gaseous NiS⁺, quartet, cation of: nickel monosulfide
functional: ωB97X-D3(BJ)
zero-point vibrational energy: 0.023 eV
harmonic vibrational frequency: 368 cm⁻¹